DFT results

## ZrAsS (Immm, no. 71)
r²SCAN results
⟨q_Bader⟩(Zr): 1.94 e
⟨q_Bader⟩(As): -0.80 e
⟨q_Bader⟩(S): -1.14 e